compound	space group	system	method	remark	computed smallest direct gap [eV]
trigonal Ag₂AuCl₃	P3̄m1, trigonal	-	PW91	doubtful: the gap is so narrow that the bands may be crossed or inverted	0.279
orthorhombic Sr₄ZrTi₃O₁₂	Pmmm, orthorhombic	at 2 gigapascals	DFT-HSE06	-	3.666